First-principles data

When BeZn3SeTe3 (0 1 0) (No. 8) (6.2 Å film) is calculated with SevenNet-l3i5 (machine-learned potential), the surface formation energy is 0.22 J m⁻². When a neutral vacancy on the sulfur sublattice (site 4 of 5) in TiPt4S10 (No. 164) (45-atom cell) is calculated with r2SCAN+rVV10, the theoretical occupied-unoccupied gap is 0.020 eV.